Compound; Symmetry; System; Theory; Remark; Result
Mg2AlGaS5; C2/m; -; rev-vdW-DF2; -; "hole effective mass (harmonic mean over directions) 0.814 m0; E_mix (ref. Mg₂Ga₂S₅ and Mg₂Al₂S₅, both P3̄m1) 0.363 meV per atom"
B1 YN; -; -; HLE16; -; hole effective mass (harmonic mean over directions) 0.419 m0
orthorhombic Cs₃H₂F; Immm, No. 71; -; r2SCAN; -; hole effective mass (harmonic mean over directions) 1.233 m0
Mo2SeTe3; Cm; sheet, 2 layers; rVV10; doubtful; hole effective mass (harmonic mean over directions) 2.544 m0
SbSeO; C2; sheet, 2 layers; r2SCAN+D3(BJ); doubtful; hole effective mass (harmonic mean over directions) 0.965 m0
orthorhombic Pb₃CdSSe₃; Imm2, No. 44; 2D sheet, 1L; r2SCAN+rVV10; -; hole effective mass (harmonic mean over directions) 0.332 m0
CdZn4S3Te2; Imm2; -; LDA; -; hole effective mass (harmonic mean over directions) 0.505 m0
tetragonal Cu₂Bi₂O₂SSe; P4mm, No. 99; -; PBEsol+D3(BJ); -; hole effective mass (harmonic mean over directions) 0.563 m0